DFT results

Calculations on a zirconium–vacancy defect pair (ZrHf–VO) in monoclinic HfO₂ (charge -1, spin 1/2, on the O site with 4 Hf at a mean 2.20 Å, about C1 symmetry, nucleus: O with 2 Hf at 2.00 to 2.08 Å and 1 Zr at 2.12 Å, 2.12 Å from the atom with the most spin) with r²SCAN on HSE06 geometries (remark: in a test radical the isotropic part was over 25% off the all-electron value) yield a ¹⁷O isotropic hyperfine coupling constant of -4.86 MHz and a uniaxial hyperfine constant b of the oxygen-17 nucleus (A∥ = a + 2b) of -3.31 MHz.